First-principles data

1. 5-layer stack of WS2 in AbA BcB CaC BcB CaC stacking, stacking sequence read from the bottom up, capital letters denote anions: HSE06 on r²SCAN+rVV10 geometries (remark: not checked against measurements) average electrostatic potential at the atoms of layer 2 relative to those of layer 1 (layers numbered from the bottom) -41.7 mV, average electrostatic potential at the atoms of layer 3 relative to those of layer 2 (layers numbered from the bottom) -48.8 mV, average electrostatic potential at the atoms of layer 4 relative to those of layer 3 (layers numbered from the bottom) 48.5 mV, average electrostatic potential at the atoms of layer 5 relative to those of layer 4 (layers numbered from the bottom) -54.3 mV
2. NH on the mixed silicon/titanium-terminated Ti₅Si₃ (0001) surface: optB88-vdW//rev-vdW-DF2 (remark: the same calculation in rev-vdW-DF2 missed its lab check; the program warned about an electronic state) formation energy w.r.t. NH₃(g) + H₂(g) -2.06 eV
3. a regular Si-N bond near the interface of nitrided SiO2 on 4H-SiC(11-20), 0.8 Å into the 4H-SiC from interface 1, total charge 0, reaction: among the atoms of Si-N + H2O, a step that breaks Si-O and O-H and forms Si-O, Si-O and N-H: DFT-HSE06 (remark: one path at one site in one model; not checked against measurements) EIS relative to neutral site + H₂O(g) 0.28 eV, ΔEFS vs. neutral site + H₂O(g) 0.81 eV
4. low-density a-InGaZnO₄ (ρ = 5.53 g/cm³), O atom (bonded to 3 In and 1 Zn; 3.57 Å from the defect) at interstitial H (charge +1; as a hydroxyl; nearest metals In at 2.6 Å, In at 2.6 Å, In at 2.7 Å, Ga at 2.8 Å and Ga at 2.8 Å): DFT-r2SCAN (remark: not checked against measurements; a learned potential made the glass; includes a lasting rearrangement of the glass; without the cell's charged background, about 0.2 eV higher per unit of positive charge; with the core hole its sign may differ) initial-state chemical shift of the O 1s binding energy from its mean in the defect-free film 0.06 eV, O 1s BE shift (initial state only, same atom, defective minus pristine) -0.11 eV
5. SiC (P63mc), 4H polytype, in hydrostatic tension: DFT-r2SCAN σ_hyd (tensile, mean linear strain 12%) 38.7 GPa, σ_hyd (tensile, mean linear strain 14%) 39.8 GPa, σ_hyd (tensile, mean linear strain 16%) 40.1 GPa, σ_hyd (tensile, mean linear strain 18%) 39.7 GPa
6. Ir(111), with a quarter layer of O in fcc hollows (2×2), surface Ir atom (bonded to O and 9 Ir, and to Ge of the adsorbate; 1.1 Å below the adsorbate-free surface's top heavy atom; one of 2 alike) beside reacted GeH4 (split into GeH2 (on Ir) and 2 × H (on Ir)), coverage 0.98 per nm²: RPBE ΔSCF on r²SCAN+rVV10 geometries (remark: its lab check passed, but had no case like this; other products may be lower) iridium 4f7/2 electron binding energy below the Fermi level after calibration against a single experimental peak 60.79 eV, XPS chemical shift of Ir 4f7/2 from the substrate component -0.02 eV
7. S at the (11-23)[1-100] symmetric tilt grain boundary in hcp Ru, one solute atom per 0.83 nm²: DFT-r2SCAN (remark: this method missed its lab check) minimum segregation energy over all sites, relative to a substitutional site in bulk Ru (negative if bound) -2.15 eV
8. transfer of one hydrogen atom from adsorbed MoO(NH₃)Cl to the Mo/N-terminated β-Mo₂N(001) surface to leave adsorbed MoO(NH₂)Cl: optB88-vdW//rev-vdW-DF2 (remark: this method puts whole depositions too far uphill) reaction energy for separately adsorbed reactants and products -0.42 eV
9. α-quartz SiO₂, S-for-O substitution adjacent to a native O interstitial, charge state 0, C1 symmetry: HSE06 at r²SCAN's lattice oxygen–silicon bond distance in the defect center 1.626 Å
10. pristine Mo(110), reaction Et2S2 → C2H5S* + C2H5S* (Et2S2 = diethyl disulfide), 1.12 nm² supercell, gas pressure 10 Pa: transition-state theory on optB88-vdW//r²SCAN+rVV10 (remark: r2SCAN+rVV10 missed its lab check on sticking probabilities; an upper limit; no saddle was found) lg(r_net / s⁻¹) per site, competing pathways excluded, T = 150 °C 4.4, lg(r_net / s⁻¹) per site, competing pathways excluded, T = 250 °C 4.3, lg(r_net / s⁻¹) per site, competing pathways excluded, T = 350 °C 4.3, lg(r_net / s⁻¹) per site, competing pathways excluded, T = 450 °C 4.2
11. single gas-phase pair of neutral Si and W atoms, lowest state found, impact parameter b = 0, vs. Ecm: scalar-relativistic MP2 (remark: not checked against measurements; lacks spin-orbit coupling, which matters here) classical turning point at 1 eV 1.746 Å, classical turning point at 3 eV 1.673 Å, classical turning point at 10 eV 1.510 Å, classical turning point at 100 eV 1.035 Å
12. tausonite (SrTiO₃), Mo-for-Ti substitution: r²SCAN with HSE06 band edges + a polaron self-interaction correction (remark: a charge may not be stable) zero-phonon energy for hole capture at a centre of charge +1 2.56 eV, E_rel (h⁺ capture at q = +1) 0.78 eV, mean phonon energy ħω for hole capture at q = +1 85 meV, Huang–Rhys factor S (lower bound, hole capture, q = +1) 9.2, classical hole capture barrier from the configuration coordinate diagram (initial charge +1) 1.02 eV, full width at half maximum of the emission band at room temperature for hole capture at charge +1 0.63 eV
13. t-Hf₀.₅Zr₀.₅O₂ (001) slab in vacuum (P42/nmc, 6 cation layers), indexed with a = 3.6 Å, b = 3.6 Å, c = 5.2 Å, alternating Hf/Zr layers, coverage of 1 HF per 26 Å² surface cell on each side: r²SCAN+rVV10 (remark: not checked against measurements; the film left that phase as it relaxed, and what it became depends on the search) interlayer spacing between cation layers 1 and 2 (numbered from the surface, averaged over both faces) 2.632 Å, interlayer spacing between cation layers 2 and 3 (numbered from the surface, averaged over both faces) 2.620 Å, interlayer spacing between cation layers 3 and 4 (numbered from the surface, averaged over both faces) 2.630 Å
14. monoclinic CuAl (C2/m), (100)-oriented surface, outer planes as cut: Cu/Al/Al/Cu at depths of 0.0/0.9/1.2/1.3 Å, axes: 12.1 × 4.1 × 6.9 Å: RPBE//rev-vdW-DF2 (remark: not checked against measurements) surface energy 1.40 J m-2
15. MeCp adsorbed on Al/Sc-terminated Al3Sc(111): rev-vdW-DF2 d(C_ads–Sc_surf), shortest 2.53 Å, longest C-C bond length in the adsorbate 1.50 Å
16. orthorhombic SrAu₂ (Imma), r2SCAN-relaxed structure, a < b < c: DFT-HSE06 ballistic conductance per unit area across the (111) plane 0.420 ×10¹⁵ S/m²
17. amorphous indium gallium zinc oxide with an atomic ratio of In:Ga:Zn = 1:3:6, O atom (neighbours Ga at 1.85 Å (which has 3 O), Zn at 1.99 Å (4 O), In at 2.17 Å (5 O); 2.41 Å from the defect) at an O vacancy (charge 0; the missing O was bonded to 1 In, 2 Ga and 1 Zn; nearest metals Ga at 1.7 Å, Ga at 1.7 Å, Zn at 1.8 Å, In at 2.7 Å and Ga at 3.2 Å): r²SCAN ΔSCF (remark: not checked against measurements; a learned potential made the glass) XPS chemical shift ΔEb of the O 1s level relative to its mean in the defect-free film -0.06 eV
18. bare TiN(100), reaction Mo(C6H6)2 → C12H11Mo* + H* (by C-H scission, on the surface's metal atoms) at a full inhibitor layer of aniline (bound by aniline → C6H6N* + ½ H2; 4.5 per nm²), less one molecule per cell,, 1.78 nm² cell, gas at 10 Pa: transition-state theory on optB88-vdW//r²SCAN+rVV10 (remark: not checked against measurements; a structure isn't fully relaxed; other bonds change too; with estimated vibrations) log10 of the reaction probability at 250 °C -5.2
19. orthorhombic TiB (Pnma): RPBE (remark: not checked against measurements) ħ²ω_p² (Drude, E ∥ a) 10.3 eV², square of the intraband plasma energy along the b axis 31.5 eV², squared Drude plasma frequency (ħω_p)² along c 12.2 eV²
20. CH₂NC(CH₃)NC* dissociation to CHNC(CH₃)NC* + H* at the (111) surface of rhodium: RPBE//rev-vdW-DF2 (remark: not checked against measurements) reaction energy for separately adsorbed reactants and products -0.19 eV
21. the reaction WHF5* + H* → WF5* + H2* on W(110): RPBE//rev-vdW-DF2 (remark: this method puts whole depositions too far uphill) reaction energy for separately adsorbed reactants and products -0.25 eV
22. ferroelectric orthorhombic HfO₂, Mg-for-Hf substitution, using elemental reference phases for the atomic chemical potentials: r²SCAN with HSE06 band edges (remark: not checked against measurements) defect formation energy E^f for a mid-gap Fermi level 3.84 eV, most stable charge state with the Fermi level at midgap -2 e
23. Zr(NMe2)4 adsorbed on bare β-Ga2O3(010), molecularly adsorbed at 0.73 per nm²: r²SCAN+rVV10 (remark: not checked against measurements; partly dissociated, with a bond stretched by over 18%; the surface is metastable, as it has a lower form; a bond of the surface opens) adsorption energy, defined as E(adsorbate/surface) − E(surface) − E(free adsorbate) -5.76 eV
24. bixbyite In₂O₃, Sc-for-In substitution, at the 24d position, 6 × O at ⟨d⟩ = 2.19 Å: r²SCAN with HSE06 band edges (remark: a further charge may be stable) single stable charge state of the dopant 0.00 e
25. gaseous SeCl2, name: selenium dichloride: B2GP-PLYP-D3(BJ)//ωB97X-D3(BJ) EA_adiab 2.46 eV
26. Mg_Al at the 180° domain wall parallel to (101̄0) in hexagonal wurtzite AlN, defect of charge -1 at the zigzag IDB*, one per 92 Å² of wall, crystal biaxially strained by -2% in the basal plane: r²SCAN+rVV10 shortest Mg bond length at the most stable site at the domain wall 1.99 Å, net atomic charge of Mg from Bader analysis, most stable site at the DW 1.69 e, minimum Mg bond length in the lower-energy domain 1.99 Å, Bader atomic charge of Mg in the domain where it is most stable 1.69 e
27. transition state (TS) of HCl(g) + Si(OH)(OSiH₃)₃(g) → H₂O(g) + SiCl(OSiH₃)₃(g), singlet path; second reactant: a molecular model of a lone silanol; surface modeled: silica: ωB97X-D3(BJ) modulus of the imaginary frequency ω‡ 142 cm⁻¹, net charge of the first reactant fragment from Hirshfeld population analysis -0.06 e
28. HfO₂/Si(001) stack, Si atom (bonded to 1 H at 1.49 Å, 1 O at 1.64 Å and 2 Si at 2.32 to 2.33 Å; 0.6 Å into the Si from the interface) in a stack: HSE06 ΔSCF (remark: atoms' shifts narrowly missed their lab check; one small model of the interface; the frozen core made Si's shifts 12% too large in test molecules) Si 2p core-level shift with respect to the mean binding energy in the silicon interior 0.86 eV
29. Mo vacancy near the interface of h-BN on monolayer MoS2, distance 3.1 Å from interface 2 into the MoS₂ monolayer, site bonded to 6 S atoms: HSE06+D3(BJ) (remark: one site in one model; the carrier is trapped on other atoms nearby; not converged with the cell's size; a broken-symmetry spin state; this method missed its lab check) E(+1/0) − Ev, 1L-MoS₂ 0.10 eV, transition level below conduction band of monolayer MoS2 (+1/0) 2.02 eV, transition level above valence band of h-BN (+1/0) 0.50 eV, transition level below conduction band of h-BN (+1/0) 5.02 eV, E(0/-1) − Ev, 1L-MoS₂ 0.93 eV, transition level below conduction band of monolayer MoS2 (0/-1) 1.19 eV
30. hydroxyl-covered (0001) face of alpha-Al₂O₃ bearing 15.3 bridged OH groups per square nanometre, Hf atom (bonded to 4 I, and to 3 O of the surface) of intact adsorbed HfI4, adsorbed at an areal density of 0.73/nm²: PBEsol ΔSCF on r²SCAN+rVV10 geometries (remark: its lab check passed, but had no case like this; its calibration, in a metal, may not carry over; less sure for a transition metal in a compound) Hf 4f7/2 binding energy (referenced to the vacuum level of the adsorbate-free surface, calibrated to one measured line) 20.87 eV
31. non-crystalline Ga-Zn oxide of metal composition Ga:Zn = 1:1, O atom (of a hydroxyl; neighbours Ga at 1.93 Å (which has 5 O), Zn at 2.05 Å (5 O); H at 0.988 Å; 0.99 Å from the defect) at interstitial H (charge -1; as a hydroxyl; nearest metals Ga at 2.4 Å, Ga at 2.5 Å, Zn at 2.5 Å, Ga at 2.7 Å and Ga at 2.9 Å): LAK on r²SCAN geometries (remark: such values missed their lab check; a learned potential made the glass; metals trap two of the electrons, and in HSE06 such forms are almost never as stable as charge +1; includes a lasting rearrangement of the glass) oxygen-17 quadrupolar coupling C_Q -5.15 MHz, EFG asymmetry parameter η 0.44
32. overlayer of C atoms on TiSi(210) (Si termination, b < c < a), slab area 0.97 × 10⁻¹⁴ cm² per cell: RPBE//rev-vdW-DF2 (remark: not checked against measurements) mean formation energy per adsorbate at 1.0 per nm², against CH₄(g) and H₂(g) 2.46 eV